Compound  Case  Functional  Remark  Result
gaseous PhEt⁺  doublet, cation of: ethylbenzene  ωB97X-D3(BJ)  -  zero-point energy 4.249 eV
gaseous MnO2Cl⁻  quartet, anion of: chlorodioxomanganese  ωB97X-D3(BJ)  a ground state's spin is unsure  zero-point energy 0.184 eV
gaseous W(CO)2(PH3)  name: dicarbonyl(phosphine)tungsten  ωB97X-D3(BJ)  -  zero-point energy 1.233 eV
gaseous Zn(NEt2)2⁻  doublet, anion of: bis(diethylamido)zinc  ωB97X-D3(BJ)  the ion is at best metastable  zero-point energy 7.472 eV
gaseous Nb(NMe2)5⁺  doublet, cation of: pentakis(dimethylamido)niobium  ωB97X-D3(BJ)  -  zero-point energy 11.217 eV
gaseous Ti(NMe2)2⁺  doublet, cation of: bis(dimethylamido)titanium  ωB97X-D3(BJ)  -  zero-point energy 4.463 eV
gaseous [(InBr3)2]⁺  doublet, rearranged, cation of: indium tribromide dimer  ωB97X-D3(BJ)  -  zero-point energy 0.155 eV; lowest harmonic wavenumber 12 cm-1; highest harmonic wavenumber 330 cm-1
gaseous SnHMe3⁺  doublet, cation of: hydridotrimethyltin  ωB97X-D3(BJ)  -  zero-point energy 3.070 eV
gaseous CoCp(N2)⁺  quartet, cation of: (cyclopentadienyl)(dinitrogen)cobalt  ωB97X-D3(BJ)  -  zero-point energy 2.512 eV
gaseous Mo(OH)4⁻  quartet, anion of: tetrahydroxomolybdenum  ωB97X-D3(BJ)  a ground state's spin is unsure  zero-point energy 1.423 eV
gaseous InCl(OEt)⁺  singlet, cation of: chloro(ethoxo)indium  ωB97X-D3(BJ)  the ion is at best metastable  zero-point energy 1.942 eV
gaseous PdCl2(PMe3)  name: dichloro(trimethylphosphine)palladium  ωB97X-D3(BJ)  -  zero-point energy 3.237 eV